First-principles data

Formula, Symmetry, Theory, Mean Bader effective charge QB of Mg [e], Mean Bader effective charge QB of Ir [e], Mean Bader effective charge QB of In [e]
intermetallic Mg4IrIn3, P4/mmm, r2SCAN, 1.50, -2.38, -1.20